DFT results

1. cubic OsAl (Pm3̄m), osmium atoms randomly occupying aluminum lattice sites, 12% of Al sites or 6.1 defects per 100 total sites, initial magnetic moments parallel: DFT (PBEsol) (remark: relaxed without spin) typical distance from Al to the nearest Al 2.94 Å, typical distance from Al to the nearest Os 2.57 Å, typical distance from Os to the nearest Os 2.64 Å
2. alpha-alumina (R3̄c), carbon dopant on an oxygen site, charge +4, atom: Al with 5 O at 1.73 to 2.26 Å and 1 C at 2.16 Å, 2.1 Å from the defect: r2SCAN ΔSCF (remark: such values missed their lab check, which had only other elements; metastable, as the same atoms form a lower defect) core-level Al 2p binding-energy shift (relative to the perfect crystal) 2.03 eV, initial-state part of the Al 2p shift (relative to the perfect crystal) 2.13 eV, final-state (screening) part of the Al 2p shift (relative to the perfect crystal) -0.10 eV
3. bare monoclinic-phase ZrO₂ (1̄11) substrate, C atom (in C3H5O2; bonded to 2 O and C) of reacted EtCOOH (split into C3H5O2 (on Zr) and H (on O)), at a coverage of 0.75/nm²: r2SCAN ΔSCF on r2SCAN+rVV10 geometries (remark: not checked against measurements; other products may be lower) initial-state part of the C 1s shift (relative to C bonded to 2 O and C in gaseous EtCOOH) 0.62 eV
4. the aqueous cleavage of the Ga-Sb bond of GaCl2(H2O)-SbH2 (a cluster model of GaSb) by acid hydrolysis with H3O⁺, 3 further explicit waters, etchant at 1 mol/L, hydrolysis: ωB97M-V/C-PCM//B3LYP-D4 (remark: this method missed its lab check; the vibrations don't confirm a saddle; includes the metal's uptake of water; the metal may hold too few waters) Gibbs energy of the second transition state relative to the separated reactants (Ga-Sb breaks, 25 °C) 48.9 kJ/mol
5. zinc-blende gallium phosphide, complex formed by hydrogen at an interstitial site and hydrogen at an interstitial site, charge 0, D2d symmetry, atom: one of the defect's two H, with 1 H as neighbours: DFT (r2SCAN) on-site force constant (stiffest axis, with all other atoms held) 32.1 eV/Å², on-site force constant (middle axis, with all other atoms held) 1.99 eV/Å², on-site force constant (softest axis, with all other atoms held) 0.57 eV/Å², harmonic zero-point energy with H less that with D 59 meV
6. pristine platinum (111) substrate, Al atom (bonded to 9 Pt of the surface) of the adsorbed product of the step AlMe2* → AlMe* + Me* (earlier: AlMe3 monomer dissociates at its bond to Me), at a coverage of 0.94/nm²: r2SCAN ΔSCF on r2SCAN+rVV10 geometries (remark: its lab check passed, but had no case like this; one Me had left the Al atom beforehand, which the equation doesn't show; the program warned about the relaxation's electronic state; its calibration, in a metal, may not carry over; the product may have lower forms) core-level Al 2p3/2 binding energy (from the Fermi level, calibrated to one measured line) 72.75 eV
7. interstitial H near the interface of SiO2 on relaxed Si0.25Ge0.75(001), 1.0 Å into amorphous SiO₂ from interface 2, bonded to 1 Ge + 1 Si at charge +1 and to 1 Si at charge -1: hybrid DFT (HSE06) (remark: one site in one model) net spin moment (charge state 0) 1 μB, length of the H atom's shortest bond, to Si (charge state 0) 1.457 Å, intrinsic atomic orbital (IAO) charge of the H atom (charge state 0) -0.17 e, largest Hirshfeld spin of one atom, on Ge (charge state 0) 0.39 μB
8. aqueous conversion of [Y(C2O4)2(H2O)4]⁻ (dodecahedral, singlet, ligand bound by 4 carboxyl O) to [Y(C2O4)2(H2O)5]⁻ (capped square antiprismatic, singlet, ligand bound by 4 carboxyl O), balanced by liquid water; ligand, in any protonation state: oxalate: r2SCAN-D4/SMD//B3LYP-D4 with no outer waters (remark: not checked against measurements) standard Gibbs energy change at 25 °C 18.5 kJ/mol